crystal, system, theory, ²⁵Mg nuclear quadrupole coupling constant [MHz], EFG asymmetry (Vxx − Vyy)/Vzz, Voronoi spin population of the atom [electrons], s-orbital spin population in the atom's PAW sphere [electrons], atomic d spin population ρd (PAW sphere) [electrons]
magnesium oxide MgO, "Na–N complex (NaMg–NO), charge 0, spin 1, about C2v symmetry, nucleus: Mg with 5 O at 2.02 to 2.12 Å and 1 N at 2.22 Å, 2.22 Å from the atom with the most spin, mean of 4 alike", DFT-HSE06, 2.00, 0.85, 0.006, -0.001, 0.001